We ran WC on tetragonal MgLa₂SiO₆ [#87] and found that its hole mass (harmonic mean over directions) is 1.436 m_e. When tetragonal barium lead oxide Ba₃Pb₅O₈ [#107] is calculated with r²SCAN+D3(BJ) (remark: doubtful), the hole mass (harmonic mean over directions) is 1.884 m_e. We ran rVV10 on monoclinic YSc₂H₃I₆ [#8] (remark: doubtful: the k-points may have missed a band edge, or a crossing of bands) and found that its hole mass (harmonic mean over directions) is 1.669 m_e. We ran r²SCAN+rVV10 on W2Mo3S10 [Cm] and found that its hole mass (harmonic mean over directions) is 0.702 m_e. We ran r²SCAN on orthorhombic barium calcium fluoride Ba₂CaF₆ [#71] (remark: doubtful) and found that its hole mass (harmonic mean over directions) is 4.540 m_e. When trigonal AlIn₂B₃P₃Sb₃ [#157] is calculated with r²SCAN, the hole mass (harmonic mean over directions) is 0.234 m_e, the shear modulus (Hill average) is 55.06 GPa, the Young's modulus (Hill average) is 135.0 GPa, the energy of mixing from InBPSb and AlBPSb in the P3m1 structure is -5.185 meV/atom, the Poisson's ratio (Hill average) is 0.226 and the Vickers hardness (empirical estimate) is 8.314 GPa. When monoclinic WMoSe₂Te₂ [#8] is calculated with r²SCAN+D3(BJ), the hole mass (harmonic mean over directions) is 1.387 m_e. We ran r²SCAN on Cd2ZnWO6 [P21/c] and found that its hole mass (harmonic mean over directions) is 0.730 m_e. We ran MVS on rhombohedral AgBC₄P₃N [#160] and found that its hole mass (harmonic mean over directions) is 1.597 m_e. We ran PBEsol on Rb2ZrCl4Br2 [C2/m] (remark: doubtful) and found that its hole mass (harmonic mean over directions) is 1.757 m_e. We ran r²SCAN+D3(BJ)-ATM on KLiZnTe2 [I-4m2] (remark: doubtful) and found that its hole mass (harmonic mean over directions) is 0.675 m_e. When Pb8Se3Te5 [P2/m] is calculated with LAK, the hole mass (harmonic mean over directions) is 0.164 m_e and the median energy of the optical transitions is 2.575 eV. When a sheet of WSTe [Pm] (2 layers) is calculated with HSE06+D3 (remark: doubtful), the hole mass (harmonic mean over directions) is 1.044 m_e. We ran PBEsol on rhombohedral CdAl₄Sb₄S [#160] (remark: doubtful: it relaxed to a cell whose proportions differ from the given one's by over 8%) and found that its hole mass (harmonic mean over directions) is 0.190 m_e. When monoclinic Ba₂PdPH [#11] is calculated with GLLB-SC, the hole mass (harmonic mean over directions) is 0.394 m_e. We ran PBEsol on orthorhombic cesium calcium selenide Cs₂CaSe₂ [#72] and found that its hole mass (harmonic mean over directions) is 1.042 m_e, its shear modulus (Hill average) is 5.38 GPa, its Young's modulus (Hill average) is 14.65 GPa, its Poisson's ratio (Hill average) is 0.361 and its longitudinal speed of sound in a polycrystal is 2.547 km/s.